First-principles data

| Formula | Space group | Functional | Result |
|---|---|---|---|
| Ca7Tl3N2 | Cmmm | r2SCAN | G 32.8 GPa; Young modulus 79.9 GPa; Poisson's ratio 0.22; volumetric mass density 5.21 g cm⁻³; K 46.8 GPa; universal elastic anisotropy index 0.45 |
| Ge$_{5}$Si$_{11}$ | #1 | r2SCAN | E$_{hull}$ 7 meV/atom; cohesion energy 4.41 eV per atom; volumetric mass density 3.34 g cm⁻³ |
| CaFeRuSi$_{2}$ | #119 | r2SCAN | principal EFG component V$_{zz}$ at the Ca site -2.04 ×10²¹ V/m²; EFG asymmetry (Ca) 0.00; abs(C$_{Q}$) for Ca 2.01 MHz; Ca NQR frequency ν$_{NQR}$ (highest line) 0.431 MHz; principal EFG component V$_{zz}$ at the Fe site -1.01 ×10²¹ V/m²; EFG asymmetry (Fe) 0.00 |
| Fe$_{4}$(PO$_{4}$)$_{3}$ | #15 | HSE06 | computed lowest direct bandgap 0.94 eV |
| Ca6Au3Zn | P21/m | r2SCAN | mean net atomic charge of Ca from Bader analysis 1.29 e; mean net atomic charge of Au from Bader analysis -2.06 e; mean net atomic charge of Zn from Bader analysis -1.57 e |
| Ca$_{2}$PdPt$_{4}$Sn$_{3}$ | #115 | r2SCAN | principal EFG component V$_{zz}$ at the Ca site 3.10 ×10²¹ V/m²; EFG asymmetry (Ca) 0.11; abs(C$_{Q}$) for Ca 3.05 MHz; Ca NQR frequency ν$_{NQR}$ (highest line) 0.654 MHz; principal EFG component V$_{zz}$ at the Pd site -3.78 ×10²¹ V/m²; EFG asymmetry (Pd) 0.00 |
| La$_{2}$NiP$_{2}$ | #194 | r2SCAN | nearest-neighbour Ni–P distance 2.38 angstrom; nearest-neighbour La–P distance 2.98 angstrom |
| CaAgGa$_{2}$Al | #119 | r2SCAN | principal EFG component V$_{zz}$ at the Ga site 2.53 ×10²¹ V/m²; EFG asymmetry (Ga) 0.56; abs(C$_{Q}$) for Ga 10.5 MHz; Ga NQR frequency ν$_{NQR}$ (highest line) 5.50 MHz; principal EFG component V$_{zz}$ at the Al site -1.03 ×10²¹ V/m²; EFG asymmetry (Al) 0.00 |